| crystal | space group | case | functional | remark | result |
|---|---|---|---|---|---|
| α-quartz SiO$_{2}$ | P3$_{2}$21 | P$_{O}$ center | DFT (r2SCAN) | this charge state isn't settled | Bader charge of the P atom in charge state +5 2.33 e; Bader charge of the P atom in charge state +3 0.84 e; Bader charge of the P atom in charge state +2 0.10 e; Bader charge of the P atom in charge state +1 -0.59 e; Bader charge of the P atom in charge state 0 -1.29 e; Bader charge of the P atom in charge state -1 -1.93 e |
| gas-phase reaction ZnMe(NHEt) → ZnHMe + HN=CHMe | - | - | ωB97M-V//PBE0-D3(BJ) | not checked against measurements | one-step enthalpic barrier at 298 K 167.8 kJ/mol; one-step Gibbs energy of the transition state relative to the reactants at 298 K and 1 bar 170 kJ/mol; one-step Gibbs energy of the transition state relative to the reactants at 500 K and 1 bar 171 kJ/mol; one-step Gibbs energy of the transition state relative to the reactants at 700 K and 1 bar 171 kJ/mol |
| the aqueous oxidation of the Ge-Si bond of GeH2(SiH3)-SiH3 (a cluster model of SiGe) by H2O2 with HCl | - | 3 further explicit waters, etchant at 1 mol/L, its parts already together, one-step oxidation | r2SCAN-D4/SMD//B3LYP-D4 | this method missed its lab check; ωB97M-V's barriers for Ge and SiGe are far above those from measured etch rates | Gibbs free energy barrier at 25 °C (largest rise from the reactants or any preceding minimum) 88.6 kJ/mol; base-10 logarithm of the per-bond Eyring rate in s⁻¹ at 25 °C and a pre-associated etchant concentration of 1 mol L⁻¹ -2.7 |
| amorphous InGaZnO4 (cooled at 270 K/ps) | - | O atom (neighbours Zn at 1.87 Å (which has 4 O), Zn at 1.94 Å (4 O), In at 2.03 Å (5 O)), defect-free, quenched sample 3, 1 eV broadening, energy scale calibrated to ZnO's measured peak | r2SCAN with a full core hole | not checked against measurements; a learned potential made the glass | cross section at the 1st of 3 maxima in the O K-edge NEXAFS spectrum 0.83 Mb; O K-edge absorption cross section at the 2nd of 3 peaks 0.74 Mb; maximum cross-section of the 3rd of 3 peaks in the O K-edge absorption spectrum 0.74 Mb |
| SiC | F-43m | slip by 1/2[1-10] on (111), in the shuffle set, with 2×10²⁰ free holes per cm³ | HSE06 on r2SCAN geometries | not checked against measurements | unstable stacking fault energy γ$_{usf}$ with relaxation only normal to the slip plane 4202 mJ/m² |
| OH-terminated m-ZrO$_{2}$($\bar{1}$11) (4.5 bridging OH nm⁻²) | - | surface O atom (bonded to 2 Zr, and to Hf of the adsorbate; 0.3 Å below the adsorbate-free surface's top heavy atom) beside the adsorbed product of the step O-H* + O-Hf(C5H5)(NMe2)2* → (O)2Hf(C5H5)(NMe2)* + HNMe2 (earlier: HfCp(NMe2)3 binds at O-H and loses NMe2 as HNMe2), adsorbate coverage of 0.75 per nm² | r2SCAN ΔSCF on r2SCAN+rVV10 geometries | its lab check passed, but had no case like this; the product may have lower forms | oxygen 1s ionisation energy referred to the adsorbate-free surface's vacuum level after calibration against a single measured line 534.71 eV; O 1s CLS relative to the substrate component 0.05 eV; O 1s BE shift from the substrate line (initial-state part only) -0.02 eV; final-state contribution to the O 1s core-level shift relative to the substrate peak 0.07 eV |
| sinoite (Si$_{2}$ON$_{2}$) | - | Zn$_{Si}$ center | DD-RSH-CAM | the host's gap may be too wide | trap level E$_{t}$ − E$_{v}$ (-1/-2) 3.01 eV; trap depth E$_{c}$ − E$_{t}$ (-1/-2) 5.10 eV |
| TaN (tantalum nitride) | P$\bar{6}$m2 | fluorine interstitial migration, in the direction of most rapid transport, [001] | PBEsol + harmonic transition-state theory on rescaled r2SCAN geometries and vibrations | not checked against measurements; a lower path may have been missed | log10 of the diffusion coefficient in m²/s at 100 °C -49.5; log10 of the diffusion coefficient in m²/s at 400 °C -30.1; log10 of the diffusion coefficient in m²/s at 800 °C -21.1; Arrhenius activation energy E$_{a}$ of diffusion at 400 °C 3.23 eV; base-10 logarithm of the Arrhenius prefactor for diffusion in m²/s at 400 °C -5.9 |
| β-Si$_{3}$N$_{4}$ | P6$_{3}$/m | H$_{i}$-Ti$_{Si}$ complex, q = +1 | DFT (r2SCAN) | - | partial charge q from Bader analysis of one N atom 2.8 Å away from the defect center, the higher in signed value of 2 types there -2.02 e; Bader partial charge q on one nitrogen atom lying 2.9 Å from the defect center -2.31 e; average partial charge from Bader analysis of 2 silicon atoms 3.3 Å away from the defect center 3.08 e; Bader partial charge q on one nitrogen atom lying 3.3 Å from the defect center -2.31 e; Bader partial charge q on one nitrogen atom lying 3.5 Å from the defect center -2.31 e; Bader partial charge q on one silicon atom lying 3.7 Å from the defect center 3.09 e |
| sapphire (Al$_{2}$O$_{3}$) | - | V$_{O}$-C$_{O}$ complex, q = 0 | DFT (r2SCAN) | such values missed their lab check, which had only other elements | initial-state ΔE$_{B}$(Al 2p), defective minus perfect crystal, for a single atom 1.7 Å from the defect centre (lower signed value of 2 site types there) -1.12 eV; initial-state ΔE$_{B}$(Al 2p) w.r.t. perfect crystal (one atom at r = 1.7 Å from defect center, higher-valued of 2 site types at this r) -0.98 eV; initial-state ΔBE(Al 2p) vs. defect-free crystal (single atom at r = 2.2 Å from defect center) 0.51 eV; initial-state ΔBE(Al 2p) vs. defect-free crystal (single atom at r = 2.4 Å from defect center) -1.10 eV; initial-state ΔE$_{B}$(Al 2p), defective minus perfect crystal, for a single atom 3.0 Å from the defect centre (lower signed value of 2 site types there) -0.34 eV; initial-state ΔE$_{B}$(Al 2p) w.r.t. perfect crystal (one atom at r = 3.0 Å from defect center, higher-valued of 2 site types at this r) 0.54 eV |
| Cu | Fm$\bar{3}$m | cleavage fracture on a (111) plane decorated with P_Cu substitutional defects, 4.52 P atoms/nm² (1 per 4 primitive surface cells), charge-neutral supercell, cleaved between atomic layers 2.06 Å apart | PBEsol on rescaled r2SCAN geometries | not checked against measurements | energy per unit cross-sectional area to cleave into two relaxed surfaces 2.68 J/m2 |
| amorphous In-Ga-Zn oxide (In:Ga:Zn = 5:1:6) | - | Zn atom (neighbours O at 1.96, 1.99, 2.08 and 2.17 Å; H at 1.68 Å; nearest metal In at 2.96 Å; 1.68 Å from the defect) at interstitial H (charge 0; as H on metal; nearest metals Zn at 1.7 Å, Zn at 2.0 Å, Zn at 2.5 Å, In at 2.6 Å and Zn at 3.0 Å) | DFT (r2SCAN) | a learned potential made the glass; the structure isn't a minimum in HSE06; this form is never the stable one in HSE06 | s-orbital spin population in the atom's PAW sphere -0.008 electrons; p-projected spin density integrated over the atomic PAW sphere -0.002 electrons; net spin of d character in the atom's projector augmented-wave sphere 0.078 electrons |